Simulation summary

crystal  space group  system  functional  result
V2Se3 (vanadium selenide)  Cm, No. 8  Mn_V center (site 2 of 3), 1 of 12 replaced  MACE-MPA-0 (machine-learned potential)  substitution energy E_sub 0.1 eV
intermetallic Sr2AuCu  P21/m, No. 11  La_Sr center (next to 3 Au and 4 Cu), 1 of 16 replaced  PBEsol  substitution energy E_sub 0.0 eV
intermetallic Hf6Zn4InPb  I4/mmm, No. 139  -  PBEsol  density of states within about 0.4 eV of the Fermi energy 0.730 states/eV per atom; G_VRH 48.36 GPa; isotropic Young's modulus in the Voigt–Reuss–Hill (VRH) scheme 126.7 GPa; ω_max(Γ) of the simulation cell 189.1 cm-1; enthalpy of mixing ΔH_mix from the P4/mmm end members Hf3Zn2In and Hf3Zn2Pb 0.146 meV per atom; Hill-averaged Poisson ratio 0.309
D019 MoIr3  -  (10-10) surface, film thickness 4.7 Å  HSE06  E_vac − EF 4.9 eV